Computed values

PBE run on Pb₃GeO₄ in Cm (remark: doubtful: it includes the strain energy of another functional's geometry) finished: formation energy = -1.03 eV/atom
PBE run on PbZnSe₂ in R3̄m finished: lattice constant a = 4.067 Å, c = 20.35 Å, D_calc = 7.355 g/cm3, ⟨dNN⟩ = 2.822 Å
PBEsol run on InGaAl₂O₆ in R3, -2.4% (0001) biaxial strain finished: ΔE vs. the undeformed cell = 18.57 meV per atom, mean in-plane stress (negative in compression) = -12.68 GPa
WC run on cubic Ni₄N finished: magnetization M = 0.30 μB per atom
optB88-vdW run on InAlN2 in R-3m, +1% biaxial strain in the (0001) plane, other dimensions held finished: ΔE vs. the undeformed cell = 3.172 meV per atom, mean in-plane stress (negative in compression) = 4.526 GPa
LDA run on LaYO3 in P3m1, +1.5% uniaxial strain along [0001] (remark: without LO-TO splitting) finished: highest optical phonon frequency at Γ = 508 cm⁻¹
PBEsol run on Re3Rh5 in Pmm2 finished: DOS near EF (about ±0.2 eV) = 0.927 states/eV per atom
PBEsol run on HfSnO4 in P21/m, P21/m order with 60% unlike pairs (remark: doubtful: it includes the strain energy of another functional's geometry) finished: relative energy vs. the P21/m ordering with 40% heteroatomic pairs = 9.170 meV per atom
PBEsol run on MoFe in Cmme, -1% uniaxial strain along [100] finished: DOS near EF (about ±0.2 eV) = 0.761 states/eV per atom, spin polarization ratio near the Fermi energy = 3.96 %, maximum atom-resolved spin moment = 2.220 μB, ΔE vs. the undeformed cell = 1.030 meV per atom, uniaxial normal stress (compression negative) = -2.326 GPa
PBEsol run on MgCdTe2 in P-4m2, -0.8% uniaxial strain along [001] (remark: doubtful: the differences between the cells may be largely numerical noise or rounding; without LO-TO splitting) finished: highest optical phonon frequency at Γ = 266 cm⁻¹
optB86b-vdW run on PdNiGeSi in Pmm2, at p = 3 GPa finished: computed band gap = 0.00 eV
LDA run on Au₂AgIn₂ in P3m1 finished: formation energy = 0.04 eV/atom
PBEsol run on Hf3ZrSe8, sheet, +3% uniaxial strain along a shortest lattice vector finished: ionization energy = 5.57 eV
rev-vdW-DF2 run on Mo₃VTe₈ in P6̄m2, +3% (0001) biaxial strain finished: magnetization M = 0.07 μB per atom
PET-MAD-S 1.6 (machine-learned potential) run on YAlGa₂N₄ in R3m finished: lowest zone-centre optic mode frequency (negative when imaginary) = 94.55 cm⁻¹
Stillinger-Weber (force field) run on CdZnS₂ in P4̄m2 finished: lowest zone-centre optic mode frequency (negative when imaginary) = 131.6 cm⁻¹